First-principles data

Within Stillinger-Weber (force field), ordered Zn0.25Cd0.75Se (space group P-43m, #215) is found to have a highest Γ-point phonon frequency of the simulation cell of 297.4 cm-1.